First-principles data

Compound  Symmetry  System  Functional  Remark  Result
LaScAl₂ intermetallic  Fm3̄m  neutral La-site vacancy, supercell size: 32 atoms  HSE06  -  near-Fermi-level density of states (DOS, window half-width ≈ 0.4 eV) 0.481 states/eV per atom
MnSe  P63mc  (10-10) surface, 7.2 Å film  SCAN+rVV10  not the ground state  largest atomic spin magnetic moment 4.505 Bohr magnetons